Calculated properties

Compound, Symmetry, System, Method, Remark, Longest center-to-vertex distance in the Pd coordination polyhedron [Å]
rhombohedral Ga6GePd8Sn, R3, +1% biaxial strain in the (0001) plane, DFT (r2SCAN), doubtful, 3.163